Simulation summary

HSE06 on r2SCAN+rVV10 geometries predicts that monoclinic P21/c HfO₂ with 12.5% cation-site Sc doping and 3.12% of O sites vacant for charge compensation (clamped to the polar phase's (001) plane at -2% biaxial strain, in its own lowest orientation, one quasi-random Hf28Sc4O62 cell) (remark: not checked against measurements) has a highest occupied electronic level measured from that of the polar Pca2_1 film, with energies lined up at the anions of -0.13 eV and a conduction band minimum relative to that of the polar Pca21 film (aligned at the anions) of -0.35 eV.